Within r2SCAN, Nb2V2W3 (C2/m) is found to have a density of states at the Fermi level of 0.91 per eV per atom.
Li6CoV(CO3)2(PO4)2 (Pm) was studied in r2SCAN+U, where its mean Co spin magnetic moment including the spin polarization it induces equals 3 μB and its mean V spin magnetic moment including the spin polarization it induces equals 3 μB.
Within r2SCAN, Ba2CaAg3Sn4 (P-4m2) (remark: metallic, and in good metals electrons carry most of the heat) is found to have a Pugh's ductility index (B/G) of 3.05, a longitudinal elastic wave velocity (v_l) of 3.22 km/s, a transverse acoustic velocity of 1.54 km/s, a Debye velocity of 1.73 km/s, a Debye temperature T_D of 168 K and a theoretical minimum κ_L of 0.37 W m-1 K-1.
La2AcO4Br (P4/mmm) was studied in r2SCAN with spin–orbit coupling, where its energy separation of the spin-split valence bands equals 0.00 meV, its spin-splitting parameter α of the valence band equals 0.00 eV Å, its conduction-electron spin splitting equals 0.00 meV and its linear spin-splitting coefficient of the conduction band equals 0.00 eV Å.